First-principles data

Task: estimate the PBEsol on HSE06 geometries result for a defect pair of Au at a substitutional site and a Fe interstitial in Si (charge 0, spin 3/2, about Cs symmetry, nucleus: Fe with 9 Si at 2.40 to 2.91 Å and 1 Au at 2.56 Å, part of the defect and with the most spin) (remark: transition-metal guests' couplings missed their lab check; another electronic state than HSE06's; not a gapped ground state in this method; the orbital term is left out, and may be large).
Answer: isotropic ⁵⁷Fe hyperfine coupling a -0.12 MHz and axial ⁵⁷Fe hyperfine coupling b (A∥ = a + 2b) 0.03 MHz